First-principles data

Task: estimate the r²SCAN+DMFT at 1000 K with a fixed double counting and with a U on the anions result for Ti3VO6 (R-3) (double counting: fixed, kelvin: 1000, wavelength: 633).
Answer: band gap in the paramagnetic state (DMFT optics) 0.0 eV, R(633 nm) from DMFT 34 %, DMFT absorption coefficient at 633 nm 28.5 per μm, optical spectral weight ratio SW_DMFT/SW_band (0.5 eV cutoff) 75 %, DMFT solar absorptance of a flat metal surface 64 % and DMFT luminous transmittance of a 10 nm thick metallic film 81 %